First-principles data

* monoclinic CoNiAl2 [P2_1], (100)-oriented surface, 9.1 Å thick layer: GGA-PBE density of states within about 0.2 eV of the Fermi level 0.594 states/eV per atom
* hexagonal boron monophosphide [P6_3/mmc], two-dimensional structure, number of layers: 1: MS2 electron affinity 3.99 eV
* orthorhombic MgCdZn2O4 [Amm2], (010)-oriented surface, 11.8 Å thick layer: GGA-PBEsol work function 5.53 eV
* ScAlO3 [C2/m], (001) surface, 19.2 Å film: rigid-ion Morse (force field) surface energy 1.34 J/m2
* tetragonal Sr2HfZrO6 [I4/m], (100)-oriented surface, 8.7 Å thick layer: GGA-PBE ionization potential 5.82 eV
* trigonal Nb2WCN2 [P3m1], oxygen at the nitrogen position (next to 6 Nb), 1 out of 8: PW91 (remark: doubtful: it includes the strain energy of another functional's geometry) substitution energy -1.10 eV
* triclinic Cs4H4Se3SO16 [P1]: SevenNet-0 (machine-learned potential) volume 18.9 Å³/atom
* tetragonal scheelite bismuth vanadium tetraoxide: GGA-PBE (remark: doubtful: it includes the strain energy of another functional's geometry) formation energy -1.99 eV/atom
* hexagonal Fe2SeTe [P-6m2], (11-20)-oriented surface, 3.9 Å thick layer: GGA-PBEsol surface energy 0.49 J/m2
* GeSiCSn [P3m1], As substituting for Sn, 1 in 9: GGA-PBEsol lattice constant a 3.701 Å, lattice constant c 6.142 Å, mean distance from the doped site to its 3 nearest neighbours 2.174 Å, change in volume per atom -0.643 %
* Si2CGe [Pmn21], (100) surface, 10.1 Å film: GGA-PBEsol mean distance to the nearest neighbour 1.996 Å, distance between the film's outermost nuclei 9.674 Å, shortest distance between two atoms 1.804 Å
* Ta2N [P-3m1], (10-10) surface, 13.4 Å film: PET-OMat-S (machine-learned potential) surface energy 2.69 J/m2
* cubic In4SbAs3 [P-43m]: GGA-PBE energy of mixing from InAs and InSb in the F-43m structure 16.98 meV/atom
* TaC, (001) film, about 11 Å thick, with Nb for the outermost Ta: GGA-PBEsol density of states within about 0.2 eV of the Fermi level 0.337 states/eV per atom
* trigonal zirconium(IV) telluride [P-3m1]: r2SCAN+D3(BJ)+SOC density of states within about 0.2 eV of the Fermi level 0.281 states/eV per atom, mean Fermi velocity 5.050 10⁵ m/s
* orthorhombic Co2PAs [Pmn2_1]: GGA-PBEsol volume 12.0 Å³/atom
* Hg4ZnTe5 [I-4m2], (100) surface, 4.6 Å film: GGA-PBE ionization potential 5.08 eV
* trigonal Ni2AuIn2 [P3m1]: GGA-PBE (remark: doubtful: it includes the strain energy of another functional's geometry) formation energy -0.06 eV/atom
* tetragonal Pt2CuAl [P4/mmm], neutral missing platinum atom, 32-site supercell: GGA-PBEsol mean outward shift of the defect site's first shell of neighbours -0.047 Å, largest shift of a host atom 0.057 Å
* Sn2Pt2Se5S3, sheet: DFT-LDA (remark: doubtful: the reference from which the result counts may be unsound) electron affinity 4.85 eV
* beta-trigermanium tetranitride: GGA-PBE calculated widest gap near the Fermi level 2.192 eV, calculated gap between filled and empty levels 2.192 eV
* hcp elemental iron [P6_3/mmc], (0001)-oriented surface, 3.8 Å thick layer: GGA-PBE (remark: doubtful) density of states within about 0.2 eV of the Fermi level 2.053 states/eV per atom
* NiAgIn3 [P3m1], (11-20) surface, 7.0 Å film: MACE-MPA-0 (machine-learned potential) surface energy 0.57 J/m2
* cobaltous chloride, lithium at the cobalt position in a sheet, x_Li = 8.33%: GGA-PBEsol work function 6.17 eV